Simulation summary

| formula | space group | method | result |
|---|---|---|---|
| C15 CaRh2 | - | r²SCAN | reflectivity for light of wavelength 450 nm 62 %; reflectivity for light of wavelength 550 nm 68 %; reflectivity for light of wavelength 633 nm 73 %; reflectivity for light of wavelength 650 nm 74 % |
| CrNb2Se6 | P-1 | r2SCAN+rVV10 | C24 5.1 GPa; C25 0.1 GPa; C26 0.2 GPa; C34 22.4 GPa; C35 0.9 GPa; C36 0.8 GPa |
| B33 ZrNi | - | r²SCAN | C11 197 GPa; C12 102 GPa; C13 131 GPa; C22 210 GPa; C23 123 GPa; C33 213 GPa |
| CaPd3Cu2 | P6/mmm | r²SCAN | CIELAB lightness L* 82; a* coordinate in CIELAB color space 1; colour coordinate b* 2; colour coordinate C* (CIELAB) 3 |
| CsRb3W2S8 | P-3m1 | r2SCAN+rVV10 shifted to the HSE06 gap | direct optical absorption onset E_onset at 1 μm⁻¹ 2.98 eV; theoretical onset energy in excess of the band gap Eg 0.10 eV; direct optical absorption onset E_onset at 10 μm⁻¹ 3.12 eV; absorption coefficient at 589 nm from direct transitions 0.00 per μm; photovoltaic efficiency limit of a 0.5 μm film from direct optical transitions 4.5 % |
| Ca2Ni5Zn12 | R-3m | r²SCAN | abs. cross section per particle volume (small sphere in water, 400–700 nm) 18 μm²/μm³; abs. cross section per particle volume (small sphere in water, 700–1350 nm) 4.3 μm²/μm³ |
| Cu2Au8Zn3 | Cmmm | r²SCAN | copper electric field gradient (Vzz) 1.21 ×10²¹ V/m²; quadrupole asymmetry parameter for copper 0.28; unsigned quadrupole coupling constant (QCC) of Cu 6.46 MHz; highest-frequency Cu NQR line 3.27 MHz |
| Cs3GaU3S8 | R-3m | r2SCAN+rVV10 | 300 K effective density of valence-band states NV 1.6e+20 per cm³; energy separation to the next valence band of the same spin 1.67 eV; absolute VBM↑–VBM↓ separation 0.14 eV |
| YCoSn2 | Cmcm | r²SCAN | C11 159 GPa; C12 43.9 GPa; C13 93.4 GPa; C22 134 GPa; C23 45.7 GPa; C33 133 GPa |
| LiMnSnS4 | Imma | r²SCAN | Mn 3d orbital occupancy per atom 5.2; occupied Mn 3d band center relative to the valence band maximum -3.31 eV; Sn 5s orbital occupancy per atom 1.2; occupied Sn 5s band center relative to the valence band maximum -8.42 eV; Sn 5p orbital occupancy per atom 2.0; S 3p orbital occupancy per atom 4.8 |
| TbMo2SbO9 | C2/c | r²SCAN | energy offset between the first and second valence bands 0.00 eV |
| La2Ru2Ga | C2/c | r²SCAN | CIELAB lightness L* 79; a* coordinate in CIELAB color space 0.00; colour coordinate b* -1; colour coordinate C* (CIELAB) 1 |